Computed values

We ran GGA-PBEsol on Ag diffusion along the coincidence interface of Cu(111) with C-terminated 3C-SiC(-1-1-1) (13:9 coincidence cell, rotation angle 13.9°, SiC strained by -1.4% and -1.4%) (remark: the same calculation in r2SCAN missed its lab check; an idealized interface) and found that its vacancy-mediated migration barrier of substitutional Ag on Cu sites along [-101], as an Ag–vacancy pair is 0.96 eV and its vacancy-mediated migration barrier of substitutional Ag on Cu sites along [1-21], as an Ag–vacancy pair is 0.96 eV.